Calculations on Pt3Rh2Se10 [P-3m1, No. 164] with r2SCAN+rVV10 yield an electrons per atom (filled shells, Pt 5d) of 8.4, a band centre from the Fermi level (filled shells, Pt 5d) of -4.29 eV, an electrons per atom (filled shells, Rh 4d) of 7.9, a band centre from the Fermi level (filled shells, Rh 4d) of -2.46 eV, an electrons per atom (filled shells, Se 4p) of 4.2 and a band centre from the Fermi level (filled shells, Se 4p) of -3.58 eV. With r2SCAN+rVV10, we obtain for Ba3Al2As4 [Pnma] an electrons per atom (filled shells, Ba 5p) of 6.0, a band centre from the valence band top (filled shells, Ba 5p) of -13.32 eV, an electrons per atom (filled shells, Al 3p) of 1.9, an electrons per atom (filled shells, As 4s) of 1.6, a band centre from the valence band top (filled shells, As 4s) of -9.85 eV and an electrons per atom (filled shells, As 4p) of 4.5.